Computed values

r2SCAN meta-GGA gives ordered PbSe0.5Te0.5(100) surface [I41/amd] (6.3 Å film) an electron affinity of 3.10 eV.